Calculated properties

1. TaFeN4 (P21212), on the lattice of FeRuN4: HSEsol computed band-gap energy 0.0 eV
2. USn (#166): PBEsol net magnetization 1.0 μB/atom
3. Cr2Pt2AgAu3 (#69): r2SCAN longitudinal acoustic velocity (polycrystalline average) 3.866 km/s, polycrystalline transverse sound velocity 1.821 km/s, Debye temperature from elastic constants 241.3 K
4. Li3MoO3Cl3 (#146): PET-OMAD-S (machine-learned potential) average volume per atom 15 Å^3/atom